Computed values

Q: What does r2SCAN on r2SCAN+rVV10 geometries give for a surface Cu atom (bonded to 9 Cu, and to Ga of the adsorbate; level with the adsorbate-free surface's top heavy atom; one of 3 alike) beside intact adsorbed GaEt3 on clean (111) surface of copper (adsorption density 1.14 nm⁻²)?
A: The Bader charge on Cu in the ground state is -0.01 e and the final-state partial charge on Cu from Bader analysis, including the charge of the core hole is 0.49 e.

Q: What does DFT-r2SCAN give for a copper dopant on a niobium site (CuNb) in Nb4N3 in I4/mmm, no. 139 (most favorable crystallographically distinct site)?
A: The QTAIM atomic charge q(Cu) is 0.17 e, the Cu site moment, m(Cu) is 0.0 Bohr magnetons, the defect relaxation volume is -1.3 Å3, the shortest copper-nitrogen distance is 2.31 Å and the shortest copper-niobium distance is 2.68 Å.